Calculations on a Fe-for-Al substitution in w-AlN (charge +1, spin 2, about C3v symmetry, nucleus: Al with 4 N at 1.87 to 1.95 Å, 3.12 Å from the atom with the most spin, mean of 3 alike) with DFT-HSE06 yield an aluminum-27 nuclear quadrupole coupling eQV_zz/h of 6.66 MHz, a quadrupolar asymmetry parameter η_Q of 0.55, a net spin within the atom's Voronoi cell of 0.008 electrons, an integrated s spin density inside the atomic PAW sphere of 0.002 electrons and a spin-up minus spin-down p occupation in the atom's PAW sphere of 0.005 electrons.